DFT results

Within PBE0-D3(BJ)//ωB97X-D3(BJ), the gas-phase dissociative electron attachment e⁻ + GeCl2Br → GeCl2 + Br⁻ (remark: not checked against measurements) is found to have a thermochemical threshold energy at 0 K of -1.75 eV.
Within ωB97M(2)//PBE0-D3(BJ), the gas-phase reaction GeMe2(OMe)2 → GeMe2(OMe) + OMe (remark: not checked against measurements) is found to have a bond dissociation enthalpy at 298 K of 400.8 kJ/mol.
the transition state in the aqueous cleavage of the Ta-O bond of TaO(OH)2-OTaO(OH)2 (a cluster model of Ta2O5) by acid hydrolysis with H3O⁺ (1 further explicit water, etchant at 1 mol/L, hydrolysis; at this point: Ta-O breaks) was studied in B3LYP-D4/C-PCM, where its Ta-O distance (bond to the leaving group) equals 3.250 Å and its magnitude of the imaginary frequency equals 58 cm-1.
Within transition-state theory on r²SCAN+rVV10, tris(cyclopentadienyl)lanthanum adsorbed on bare (110) face of tungsten (1.13 nm² surface unit cell, gas-phase pressure of 10 Pa) (remark: crowded by its periodic images; the adsorbed molecule has a nearly broken bond) is found to have a log10 of the equilibrium fractional coverage by the intact molecule, ignoring reactions (250 °C) of 0.0.
a free-standing (111) film of 3 cation layers cut from monoclinic (P21/c) ZrO2 (with 4 H2O taken up on each face per 49 Å² cell) was studied in r²SCAN+rVV10 (remark: not checked against measurements), where its mean bond length of O bound to 3 cations (at the surface) equals 2.11 Å, its mean Bader charge of O bound to 3 cations (at the surface) equals -1.31 e, its mean bond length of O bound to 4 cations (at the surface) equals 2.19 Å, its mean Bader charge of O bound to 4 cations (at the surface) equals -1.36 e, its mean bond length of OH bound to 1 cation (at the surface) equals 2.13 Å and its mean Bader charge of OH bound to 1 cation (at the surface) equals -0.70 e.
H_i defect in amorphous Ga-Zn oxide, cation ratio Ga:Zn = 1:2 (Zn-bound H in charge state 0, bond length 1.81 Å, min. H···O separation 2.17 Å) was studied in r²SCAN (remark: a learned potential made the glass), where its Bader charge of H equals -0.12 e.
Within ωB97M-V//ωB97X-D3(BJ), the reactant adduct in the vapor-phase ligand-exchange step ScCl3 + SiH(CH3)3 → ScHCl2 + SiCl(CH3)3 (spin-zero state) (remark: not checked against measurements) is found to have an enthalpy at 298 K relative to the separated reactants of -73.2 kJ/mol.
Within CCSD(T)//ωB97X-D3(BJ), the dissociative attachment process e + CH2FCH=CH2 → H⁻ + CHFCHCH2 in the gas phase (parent molecule: 3-fluoropropene) (remark: not checked against measurements) is found to have a thermochemical threshold energy at 0 K of 2.87 eV.